Calculated properties

CaFe6Ga6 [Immm], (1 1 0) facet by DFT-r2SCAN => surface energy σ 1.6 J m⁻²
MnPd3O8 [P2/m], (101) surface by DFT-r2SCAN => surface energy σ 1.1 J m⁻²
Zn2Sn2As3N [C2], (1 1 0) facet by DFT-r2SCAN => surface energy σ 0.7 J m⁻²
Nb2SbO6F [Imma], (112) surface by DFT-r2SCAN (remark: perhaps lowered by a distortion) => surface energy σ 0.2 J m⁻²
AlSiCN [Pca21], (100) surface by DFT-r2SCAN => surface energy σ 2.5 J m⁻²
LiMoS2 [P-1], (1 0 1) facet by r²SCAN+rVV10 => surface energy σ 0.7 J m⁻²
AsSeS [C2/m], (1 1 -2) facet by r²SCAN+rVV10 => surface energy σ 0.1 J m⁻²
CeRh2B2C [I4/mmm], (1 0 1) facet by DFT-r2SCAN => surface energy σ 2.0 J m⁻²
CuGaTeS [Cc], (1 1 -1) facet by r²SCAN+rVV10 => surface energy σ 0.6 J m⁻²
K2S2O7 [C2/c], (1 0 0) facet by DFT-r2SCAN => surface energy σ 0.2 J m⁻²
CaNi4In6 [I-42m], (213) surface, no spin by DFT-r2SCAN => surface energy σ 1.2 J m⁻²
MnF2 [Fm-3m], (3 3 1) facet by r²SCAN+U => surface energy σ 0.6 J m⁻²
Rb2PbS2 [P21/c], (1 1 0) facet by DFT-r2SCAN => surface energy σ 0.2 J m⁻²
monoclinic SF6, (2 0 -1) facet by r²SCAN+rVV10 => surface energy σ 0.1 J m⁻²
Sr8Bi4O17 [Cm], (11-1) surface by DFT-r2SCAN (remark: perhaps lowered by a distortion) => surface energy σ 0.7 J m⁻²
Cu2GeSe2S [Cmc21], (0 1 0) facet by DFT-r2SCAN => surface energy σ 0.3 J m⁻²